oxygen vacancy near the a-SiO2/a-InGaZnO4 interface, 2.2 Å into the amorphous InGaZnO4 from interface 1, total charge +1, reaction: H in the O vacancy → the vacancy + H on a nearby anion
functional: r²SCAN + transition-state theory with a kT/h prefactor
remark: one path at one site in one model; may include a change elsewhere in the stack; the products have a lower arrangement; not checked against measurements
log10 of the reverse-reaction rate per second with zero-point vibrational energy correction, 125 °C: -1.7
log10 of the reverse-reaction rate per second with zero-point vibrational energy correction, 400 °C: 4.5

Si dangling bond back-bonded to two O atoms and one Si atom near the SiO2/Si0.75Ge0.25(110) interface (Si0.75Ge0.25 strained to Si), 1.4 Å into the amorphous SiO2 from interface 1, total charge -1, reaction: Si-H + H in a bond of the channel → bare Si + H2
functional: r²SCAN + transition-state theory with a kT/h prefactor
remark: one path at one site in one model; the bonds that change differ from those named; the products have a lower arrangement; the same calculation in HSE06 missed its lab check
log10 of the reverse-reaction rate per second with zero-point vibrational energy correction, 125 °C: 6.5
log10 of the reverse-reaction rate per second with zero-point vibrational energy correction, 400 °C: 9.3

interfacial Si dangling bond (O₂Si back-bonds) at the Si(001)/SiO2 interface, structural model 2, 0.9 Å into the amorphous SiO2 from interface 1, total charge 0, reaction: Si• + H2O → Si-OH + H
functional: HISS + transition-state theory with a kT/h prefactor
remark: one path at one site in one model; the bonds that change differ from those named; not checked against measurements
log10 of the reverse-reaction rate per second with zero-point vibrational energy correction, 125 °C: 1.9
log10 of the reverse-reaction rate per second with zero-point vibrational energy correction, 400 °C: 6.7

a C dangling bond (backed by three Si) near the interface of SiO2 on the polar faces of 4H-SiC, 0.8 Å into the 4H-SiC from interface 2, the C face, (000-1), of 4H-SiC against SiO2, total charge 0, reaction: C• + H2 → C-H + H
functional: HISS + transition-state theory with a kT/h prefactor
remark: one path at one site in one model; the products have a lower arrangement; the same calculation in HSE06 missed its lab check
log10 of the reverse-reaction rate per second with zero-point vibrational energy correction, 125 °C: 10.8
log10 of the reverse-reaction rate per second with zero-point vibrational energy correction, 400 °C: 11.9